Simulation summary

- K2CdSnS4 in C2, neutral vacant sulfur site (Va_S) (site 1 of 2), 32-atom cell: HSE06 mean outward shift of the defect site's first shell of neighbours -0.454 Å, largest shift of a host atom 0.982 Å